Calculated properties

PET-MAD-S 1.6 (machine-learned potential) run on AuSn [Fddd, No. 70] finished: energy relative to the P63/mmc structure = 69.50 meV/atom
MS2 run on Ti2InN [R3m] (remark: doubtful: it includes the strain energy of another functional's geometry) finished: energy relative to the P63/mmc structure = 23.83 meV/atom